Sc2Co2Ni15 (space group R-3m) by r²SCAN -> density 8.05 g/cc, energy above the lowest-energy combination of other phases 46 meV atom⁻¹, cohesive energy per atom 4.73 eV/atom, electronic DOS g(E_F) 0.96 per eV per atom
O3-NaCrO2, neutral vacancy on the oxygen sublattice (VO) by r2SCAN+U -> change in net magnetic moment per vacancy 0.00 Bohr magnetons
Zr4RuTe4 (space group I4/m) by r²SCAN -> bulk modulus B 62 GPa
ScNbN2 (space group R-3m) by r²SCAN -> density 6.32 g/cc, cohesive energy per atom 6.74 eV/atom, electronic DOS g(E_F) 0.361 per eV per atom
Tl2CrO4 (space group Pnma) by r2SCAN+rVV10 -> ΔH_f -1.56 eV/atom; vs experiment: formation enthalpy -225.8 kcal/mol, or -1.399 eV/atom (298 K)
Ni5O4(AsO4)2 (space group C2/m) by r²SCAN -> shear elastic modulus 63 GPa, modulus of elasticity 161 GPa
Sc3VO (space group P4/mmm) by r²SCAN -> density 3.81 g/cc, energy above the lowest-energy combination of other phases 66 meV atom⁻¹, cohesive energy per atom 5.14 eV/atom, electronic DOS g(E_F) 0.50 per eV per atom
Ta4GeB(2 1 0) surface (space group P4/mcc) by r²SCAN -> γ_surf 3.05 J m-2
WO2F2(1 0 0) surface (space group Pmc21) by HSE06, as a correction to r2SCAN+rVV10 -> HSE06 E_vac − E_VBM at the most stable surface 9.98 eV, electron affinity (EA) from the HSE06 hybrid functional 6.02 eV
CuMgInTe3 (space group C2221) by the study of doping limits (r2SCAN+rVV10, against HSE06's band edges) -> p-type Fermi-level pinning energy above the valence-band maximum 0.32 eV, n-type doping limit below the conduction band minimum 0.48 eV, min(n-type doping limit below CBM, p-type doping limit above VBM) 0.32 eV
Pb4P3(0001) surface (space group R-3m) by r2SCAN+rVV10 -> γ_surf 0.32 J m-2
Zn2Al3CrO8(01-12) surface (space group R-3m) by r²SCAN -> IP 5.66 eV
LiNbO3-type MgTiO3 (space group R3c) by r2SCAN+U -> ΔH_f -3.23 eV/atom; vs experiment: MgTiO3 (geikielite, rhombohedral, R-3): formation enthalpy -1573 kJ/mol (298 K)
Cu2ZnSnSe2S2(0 1 0) surface (space group Pmn21) by r²SCAN -> γ_surf 0.19 J m-2
CuGa2AsSe2 (space group I-4m2) by a search for surface states (r2SCAN+rVV10) -> surface band gap (semilocal DFT) 0.22 eV
Bi12In20TeSe47 (space group P1) by HSEsol -> mean atomic volume 28.6 Å^3/atom